According to ωB97M-V/SMD//B3LYP-D4, the second intermediate in the aqueous oxidation of the Si-Si bond of SiF3-SiH2SiH3 (a cluster model of silicon) by H2O2 (3 further explicit waters, etchant at 1 mol/L, multistep oxidation; at this point: adduct) has a Wiberg bond index (WBI) for the Si-Si bond to the departing group of 0.86, an intrinsic atomic orbital (IAO) charge on the Si center of 1.66 e, a partial charge on the leaving silicon from intrinsic atomic orbital analysis of 0.10 e and a Wiberg bond order of the new Si–O bond of 0.51.